Simulation summary

| Compound | Space group | Case | Functional | Remark | Result |
|---|---|---|---|---|---|
| amorphous 5:1:3 indium-gallium-zinc oxide | - | O atom (bonded to 2 In and 2 Zn; 2.51 Å from the defect) at interstitial H (charge +1; as a hydroxyl; nearest metals Ga at 2.4 Å, Zn at 2.5 Å, Zn at 2.6 Å, Zn at 3.1 Å and Ga at 3.2 Å) | r²SCAN | not checked against measurements; a learned potential made the glass; includes a lasting rearrangement of the glass; without the cell's charged background, about 0.2 eV higher per unit of positive charge; with the core hole its sign may differ | initial-state O 1s core-level shift (CLS) from the mean O binding energy in the defect-free film 0.28 eV; initial-state contribution to the O 1s binding energy shift, referenced to the same atom with no defect present 0.10 eV |
| bixbyite In2O3 | Ia-3 | Ga on In's site next to interstitial H, charge +1, on the In site with 6 O at 2.13 to 2.23 Å | r²SCAN | - | atoms-in-molecules (AIM) charge of one oxygen atom 1.0 Å from the defect's center -1.32 e; atoms-in-molecules (AIM) charge of one oxygen atom 2.2 Å from the defect's center -1.29 e; atoms-in-molecules (AIM) charge of one indium atom 2.3 Å from the defect's center 1.94 e; atoms-in-molecules (AIM) charge of one oxygen atom 2.3 Å from the defect's center -1.29 e; atoms-in-molecules (AIM) charge of one oxygen atom 2.4 Å from the defect's center -1.29 e; average net Bader charge of 2 indium atoms at a distance of 2.4 Å from the defect centre 1.94 e |
| loss of one H atom from adsorbed CHC to the surface, forming C2* and H*, on Al-terminated Al3Ta(110) | - | - | r²SCAN+rVV10//rev-vdW-DF2 | the same calculation in rev-vdW-DF2 missed its lab check | activation energy from the adsorbed reactant 1.05 eV |
| AlHI2 on Al/Sc-terminated Al3Sc(111) | - | - | detailed balance with unit sticking on rev-vdW-DF2 | this method missed its lab check on binding energies; some starts fell apart, so it may be short-lived | log10 of the rate constant for desorption in s⁻¹ at 200 °C -6.3; log10 of the rate constant for desorption in s⁻¹ at 300 °C -2.3; log10 of the rate constant for desorption in s⁻¹ at 400 °C 0.4 |
| wurtzite Al0.67Sc0.33N with Mg on 8.33% of the cation sites and O on 8.33% of the anion sites | - | stress-free, one quasi-random Al28Sc16Mg4N44O4 cell | r²SCAN+rVV10 | - | open-circuit longitudinal sound velocity along the c axis 8.57 km s⁻¹ |
| aqueous cleavage of the Si-O bond of Si(CH=CH2)(OH)2-OSiH3 (a cluster model of a low-k film or a silane's monolayer) by HF with H3O⁺ | - | 3 further explicit waters, etchant at 1 mol/L, its parts already together, associative path | ωB97M-V/C-PCM//B3LYP-D4 | this method missed its lab check | largest free energy barrier at 25 °C measured from the reactants or any preceding minimum 78.3 kJ mol⁻¹; log10 k (Eyring, per bond, k in s⁻¹, 25 °C, 1 M preassociated etchant) -0.9 |
| SiFCH3* → SiCH3* + F* on the Si-terminated tetragonal WSi2(112) surface | - | - | rev-vdW-DF2 | not checked against measurements | reaction energy E_rxn, non-interacting separate adsorbates -0.29 eV |
| Si(001)-(2×1):Cl with rebonded SB steps | - | reaction H2(g) + Cl* → H* + HCl(g) (exchange with a surface group; the two bonds swap partners) at a surface Si atom that is rebonded to a step, 4.73 nm² cell | transition-state theory on ωB97M-V//r²SCAN+rVV10 | not checked against measurements | decadic logarithm of the rate per available site in 1/s, from the gas phase over the barrier, at 1 Torr and 400 °C -10.7; decadic logarithm of the rate per available site in 1/s, from the gas phase over the barrier, at 1 Torr and 600 °C -7.2; decadic logarithm of the rate per available site in 1/s, from the gas phase over the barrier, at 1 Torr and 800 °C -5.1; decadic logarithm of the rate per available site in 1/s, from the gas phase over the barrier, at 1 Torr and 1000 °C -3.5 |
| the gas-phase dissociative electron attachment e⁻ + GeF3(NH2) → GeF3 + NH2⁻ | - | - | CCSD(T)//ωB97X-D3(BJ) | not checked against measurements | thermodynamic energy threshold E_thr at 0 K 3.27 eV |
| F-terminated amorphous Al2O3 (7.2 F nm⁻²) | - | surface Al atom (bonded to F and 3 O; 1.6 Å below the adsorbate-free surface's top heavy atom) beside intact adsorbed HCl, coverage 0.90 per nm² | r²SCAN ΔSCF on r²SCAN+rVV10 geometries | its lab check passed, but had no case like this; one small patch, and a learned potential made the glass; the surface is metastable, as it has a lower form; a bond of the surface opens | Al 2p3/2 BE shift from the substrate signal -0.16 eV; Al 2p3/2 CLS in the initial-state approximation, relative to the substrate peak -0.62 eV; final-state term of ΔEB(Al 2p3/2) relative to the substrate peak 0.46 eV |
| InGaZnO4 quenched into the amorphous state at 270 K ps⁻¹ | - | O atom (bonded to 2 In and 2 Zn; 3.92 Å from the defect) at interstitial H (charge -1; as H on metal; nearest metals Ga at 1.7 Å, Ga at 1.8 Å, Ga at 2.5 Å, In at 2.8 Å and Ga at 3.2 Å) | r²SCAN | not checked against measurements; a learned potential made the glass; usually not the lowest form at this charge; includes a lasting rearrangement of the glass; without the cell's charged background, about 0.2 eV higher per unit of positive charge; with the core hole its sign may differ | initial-state O 1s core-level shift (CLS) from the mean O binding energy in the defect-free film -0.13 eV; initial-state contribution to the O 1s binding energy shift, referenced to the same atom with no defect present -0.14 eV |
| amorphous In-Ga-Zn oxide (In:Ga:Zn = 2:3:1) | - | Ga atom (bonded to 4 O at 1.84 to 1.85 Å), defect-free, quenched sample 2 | r²SCAN | such values missed their lab check; a learned potential made the glass | nuclear quadrupole coupling constant C_Q of ⁷¹Ga 11.0 MHz; asymmetry parameter η of the electric field gradient tensor 0.14 |